DFT results

[DFT (r2SCAN)] monoclinic Ge2SeTe (space group Cm), under biaxial strain of +1% in the (010) plane: lattice parameter a = 7.733 angstrom, lattice constant b = 4.045 angstrom, unit-cell edge length c = 7.059 angstrom, mass density = 5.569 g/cm³, mean distance to the closest neighbouring atom = 2.671 angstrom, smallest first-neighbour distance of selenium = 2.621 angstrom
[PET-OMat-S (machine-learned potential)] TaMoS4, sheet, +4.5% biaxial strain in its plane: strain-induced change in total energy = 52.99 meV per atom, average in-plane stress σ2D (+ tensile, − compressive) = 5.825 N/m